Computed values

According to GGA-PBEsol, Zr4AsN2S [P-6m2] has an elastic constant C33 of 321.9 GPa, an elastic constant C44 of 145.1 GPa, a Poisson's ratio (Hill average) of 0.258, a longitudinal speed of sound in a polycrystal of 6.892 km/s, a transverse speed of sound in a polycrystal of 3.937 km/s and an elastic Debye temperature of 528.7 K.